Simulation summary

r²SCAN+rVV10 with HSE06 band edges predicts that Ag_Zn in Ag₂SiTe₄Zn [I4̄] has a transition level above valence band (0/-1) of 0.10 eV and a transition level below conduction band (0/-1) of 1.46 eV. HSE predicts that O_P–Hᵢ in cubic InP [F4̄3m] has a binding energy (positive if they attract) (O_P(+1) + H_i(+1) → O_P–H_i(+2)) of 0.79 eV. r²SCAN with HSE06 band edges predicts that V_Al in monoclinic AlGaO₃ [C2/m] (optimal growth conditions for forming the defect) has a formation energy with Fermi level in mid gap of 4.40 eV. r²SCAN gives the (20-1) surface of Al4GeO8 [C2/m] (ending in O over Al, from the bulk band edges) an electron affinity of 4.6 eV.